Computed values

compound; case; functional; remark; Franck–Condon level for the 0 → -1 charge change, measured up from the VBM of orthorhombic Hf0.5Zr0.5O2 [eV]; relaxation energy after the vertical transition from charge 0 to -1 [eV]; Franck–Condon level for the -1 → 0 charge change, measured up from the VBM of orthorhombic Hf0.5Zr0.5O2 [eV]; relaxation energy after the vertical transition from charge -1 to 0 [eV]; configuration coordinate displacement ΔQ for the 0/-1 transition [amu^½ Å]
H interstitial defect in the vicinity of the orthorhombic Hf0.5Zr0.5O2(100)/a-Al2O3 interface; 6.4 Å into the orthorhombic Hf0.5Zr0.5O2 from interface 1, bonded to 1 O at charge +1, bonded to 1 Hf + 2 Zr at charge -1; HSE06; "one site in one model; a metastable level; the H stays a proton, with its electrons on the stack's own atoms; this method missed its lab check; includes rebonding"; 5.67; 3.05; 0.56; 2.06; 4.9